Calculated properties

With r²SCAN, we obtain for Mn2IrGe (space group No. 216) a density of states within about 0.4 eV of the Fermi energy of 0.886 states/eV per atom, a spin polarization ratio near the Fermi energy of -46.57 % and a maximum site-projected spin moment of 3.262 μ_B.

With revPBE, we obtain for Be12Ta (space group C2/m) a density of states within about 0.4 eV of the Fermi energy of 0.181 states/eV per atom.

Calculations on Ta2W3C2N3 (space group P3m1) with WC yield a density of states within about 0.4 eV of the Fermi energy of 0.175 states/eV per atom.

Calculations on P at the Te position (next to 1 Hf and 2 Pt) in a sheet of HfPtSe3Te (25% P doping) with r²SCAN yield a density of states within about 0.4 eV of the Fermi energy of 0.149 states/eV per atom.

With r2SCAN+rVV10, we obtain for a neutral Bi vacancy (10-fold site) in LuLaPt2Bi2 (space group R3m) (24-atom cell) a density of states within about 0.4 eV of the Fermi energy of 0.206 states/eV per atom.

Calculations on ZrN (space group No. 71) (with +3% equibiaxial strain applied parallel to (110)) with r²SCAN yield a density of states within about 0.4 eV of the Fermi energy of 0.328 states/eV per atom.

With GGA-PBE, we obtain for HfC (space group Immm) a density of states within about 0.4 eV of the Fermi energy of 0.146 states/eV per atom.

With PBE+D3(BJ), we obtain for a neutral S-on-Ti antisite defect in 1T-TiS2 (27-atom supercell) (remark: doubtful) a density of states within about 0.4 eV of the Fermi energy of 0.189 states/eV per atom.